Calculated properties

Compound	Case	Functional	Remark	Al 2p3/2 BE (vs. E_vac of the adsorbate-free surface, one-point calibration to experiment) [eV]
bare α-Al2O3(0001)	surface Al atom (bonded to 3 O, and to F of the adsorbate; 0.3 Å above the adsorbate-free surface's top heavy atom; one of 3 alike) beside intact adsorbed TaF5, coverage 0.73 per nm²	PBEsol ΔSCF on r²SCAN+rVV10 geometries	its lab check passed, but had no case like this; its calibration, in a metal, may not carry over	79.14